First-principles data

Ti4Ni4In2SbP (space group I-4, tetragonal) by DFT-PBEsol → calculated smallest direct gap 0.459 eV
LuInSe2 (space group R3m, rhombohedral), +1% equibiaxial strain in (0001), other strain components zero by DFT-PBEsol (remark: without LO-TO splitting) → highest zone-center phonon 162 cm-1
Au5Ge (space group C2/m) by BEEF-vdW (remark: doubtful: it relaxed to a cell whose proportions differ from the given one's by over 8%) → formation energy 0.1 eV/atom
Sc3Co6ZnIn2 (space group C2/m, monoclinic) by r2SCAN+rVV10 → density of states within about 0.4 eV of the Fermi level 0.589 states/eV per atom
Pb2HfSe4 (space group I4/mmm) by r2SCAN+SOC → volume 29 Å³/atom
krypton (space group Pm-3n, cubic) by ωB97X → calculated smallest direct gap 12.78 eV [measured: Kr (solid, Fm-3m): band gap = 11.61 eV]
KTlI2 (space group R3m, rhombohedral), uniaxially strained by +1.5% along [11-20] by DFT-PBEsol → lowest optical phonon at the zone centre (negative if imaginary) 42.41 cm⁻¹, mean electronic relative permittivity 4.130, long-wavelength refractive index (mean over directions) 2.032
gamma-InSe (space group R3m), -1.6% uniaxial strain along [11-20] by rev-vdW-DF2 → volume 30 Å³/atom
Ca2SSe (space group P-4m2) by SevenNet-0 (machine-learned potential) → volume 34 Å³/atom
SrBe2PAs (space group I4mm, tetragonal) by SevenNet-0 (machine-learned potential) → shear modulus (Hill average) 24.32 GPa, Young's modulus (Hill average) 65.05 GPa, elastic constant C11 130.8 GPa, elastic constant C12 43.25 GPa, elastic constant C13 49.26 GPa, elastic constant C33 75.09 GPa
AlB4Sb5 (space group R3m, rhombohedral) by DFT-r2SCAN → formation energy 0.3 eV/atom
Sn5SiC6 (space group Cm, monoclinic) by DFT-PBEsol → mean distance from Si to its 2 nearest neighbours 1.972 Å, mean distance from Sn to its 2 nearest neighbours 2.243 Å